When the gas-phase dissociative ionization e⁻ + SiH2(CO) → SiH2 + CO⁺ + 2 e⁻ is calculated with CCSD(T)//ωB97X-D3(BJ) (remark: not checked against measurements), the thermochemical threshold energy at 0 K is 14.92 eV.
When the gas-phase dissociative electron attachment e⁻ + SnMe(NH2) → SnMe + NH2⁻ is calculated with B2GP-PLYP-D3(BJ)//ωB97X-D3(BJ) (remark: not checked against measurements), the thermochemical threshold energy at 0 K is 2.59 eV.
When the gas-phase electron–C2H3 collision process yielding the C2H2⁺ fragment ion, a neutral H atom and 2 free electrons (parent molecule: vinyl radical) is calculated with PBE0-D3(BJ)//ωB97X-D3(BJ) (remark: not checked against measurements), the thermochemical threshold energy at 0 K is 12.87 eV.
When the gas-phase ion-pair formation e⁻ + AlH(NEtMe2) → Al(NEtMe2)⁺ + H⁻ + e⁻ is calculated with B2GP-PLYP-D3(BJ)//ωB97X-D3(BJ) (remark: not checked against measurements), the thermochemical threshold energy at 0 K is 7.01 eV.
We ran B2GP-PLYP-D3(BJ)//ωB97X-D3(BJ) on the gas-phase dissociative ionization e⁻ + Hdmae → CH2NMe2⁺ + CH2OH + 2 e⁻ (parent molecule: 2-dimethylaminoethanol) (remark: this method's mean absolute error is over its lab check's limit) and found that its thermochemical threshold energy at 0 K is 8.73 eV.
When the gas-phase ion-pair formation e⁻ + Hacnac → CH3NHC(CH2)CHC(O)CH3⁺ (rearranged) + H⁻ + e⁻ (parent molecule: 4-methylamino-3-penten-2-one) is calculated with PBE0-D3(BJ)//ωB97X-D3(BJ) (remark: not checked against measurements), the thermochemical threshold energy at 0 K is 10.12 eV.
When the gas-phase dissociative electron attachment e⁻ + Si(O)HMe → SiHMe + O⁻ is calculated with B2GP-PLYP-D3(BJ)//ωB97X-D3(BJ) (remark: not checked against measurements), the thermochemical threshold energy at 0 K is 5.12 eV.
We ran r²SCAN-D4//ωB97X-D3(BJ) on the gas-phase ion-pair formation e⁻ + CuCl(NCMe) → CuCl⁻ + MeCN⁺ + e⁻ (NCMe: acetonitrile) (remark: not checked against measurements) and found that its thermochemical threshold energy at 0 K is 12.20 eV.